* monoclinic Cd2P3SbSn2 (C2, #5), (001) surface plane: r2SCAN ionization potential 4.7 eV
* Mg2In2Se5 (P-3m1): r2SCAN density 4.73 g/cm³, energy above competing phases 15 meV/atom, cohesive energy 3.36 eV/atom
* tetragonal Au2PdY (P4/mmm, #123), spin-orbit: if heavy: Eliashberg theory (on r²SCAN's linear response, with PBEsol's spin-orbit correction) superconducting temperature by isotropic Eliashberg theory 1.3 K, superconducting temperature by anisotropic Eliashberg theory in r2SCAN, with any correction for spin-orbit coupling 1.4 K, electron-phonon coupling λ 0.74, logarithmic mean energy of the phonons that couple in r2SCAN, with any correction for spin-orbit coupling 4.1 meV, Sommerfeld coefficient γ in r2SCAN, with any correction for spin-orbit coupling 8.41 mJ/(mol K²), London penetration depth without defects in r2SCAN, with any correction for spin-orbit coupling 48 nm
* triclinic CrCuO4 (P-1, #2): Boltzmann equation in r²SCAN+U share of the lattice thermal conductivity that is tunnelling between modes in r2SCAN+U at 300 K 6.26 %, mean width of the phonons, as a share of their frequency, in r2SCAN+U at 300 K 2.3 %